DFT results

Q: What does PBEsol give for a neutral C-on-N antisite in Zr4C3N (space group Pm-3m) (32-atom cell)?
A: The mean outward relaxation of the nearest neighbours around the defect is -0.003 Å and the maximum change in position of a host atom is 0.008 Å.

Q: What does r²SCAN+D3(BJ) give for neutral antisite Se on the Mo sublattice (Se(Mo)) (site 1 of 4) in ordered MoSe0.75S1.25 (space group Cm) (periodic cell with 24 atoms)?
A: The mean outward relaxation of the nearest neighbours around the defect is 0.092 Å and the maximum change in position of a host atom is 0.200 Å.

Task: estimate the PBEsol result for a neutral Si vacancy (next to 1 C) in Si3CGe2 (space group Cm) (30-atom cell) (remark: doubtful: the result may have an error that comes from the set-up or the analysis).
Answer: mean outward relaxation of the nearest neighbours around the defect 0.291 Å

Task: estimate the r²SCAN+D3(BJ) result for a neutral Hf monovacancy (V(Hf)) in HfZrSe3Te (space group P3m1) (periodic cell with 24 atoms).
Answer: mean outward relaxation of the nearest neighbours around the defect 0.115 Å and maximum change in position of a host atom 0.445 Å